According to DFT (LDA), an SnS-type monolayer of SnGeTe2 (Ge and Te above, Sn and Te below) (uniform polarization reversal at fixed lattice) (remark: not checked against measurements) has a polarization switching barrier of 11.72 meV per 4-atom cell.
According to LAK with a full core hole on r²SCAN geometries, an O atom (of a hydroxyl; neighbours Ga at 1.93 Å (which has 4 O), Ga at 2.17 Å (5 O); H at 0.971 Å; 0.97 Å from the defect) at interstitial H (charge +1; as a hydroxyl; nearest metals Ga at 2.4 Å, Ga at 2.7 Å, Ga at 2.7 Å, Ga at 3.4 Å and In at 3.5 Å) in amorphous In-Ga-Zn-O (In:Ga:Zn = 2:3:1) (convolved with a 1 eV broadening function, energies calibrated on the observed peak of ZnO) (remark: such values missed their lab check; a learned potential made the glass) has an oxygen K-edge XAS onset (0.25 Mb cross-section threshold) of 533.95 eV, a center of gravity of the O K-edge absorption from 528 to 548 eV of 539.17 eV, an O K-edge XAS peak position (1st of 3 peaks) of 536.3 eV, an energy of the 2nd of 3 peaks in the O K-edge XANES of 539.6 eV and an O K-edge absorption peak energy (3rd of 3 peaks) of 543.7 eV.
At the PBEsol + non-self-consistent spin-orbit coupling on rescaled r²SCAN geometries level, a freestanding 2.2 nm (100) film of tantalum nitride (TaN) (Fm-3m, no. 225) (number of atomic layers: 10, T: 300 K, transport axis: [001]) (remark: not checked against measurements) shows a width-normalized ballistic conductance of 26.8 G₀/nm, a specific ballistic conductance G_b/A of 0.950 ×10¹⁵ S/m², a ballistic conductance per unit area normalised by its bulk value of 0.673 and a conductivity relative to bulk at the same constant relaxation time of 0.489.
At the LDA + Kubo-Greenwood on PBEsol geometries level, random substitution of aluminum by indium in CuAl2 intermetallic (I4/mcm, no. 140) (mean over directions with stationary atoms, defect-to-lattice-site ratio 6.2:100, or 9% of the aluminum positions) (remark: the extrapolation to zero broadening is over 20% unsure; may be somewhat high, as the method gives the perfect crystal a resistivity too) shows a residual electrical resistivity of 2.6 μΩ cm and a residual electrical resistivity normalized by defect concentration of 0.42 μΩ cm per % of sites.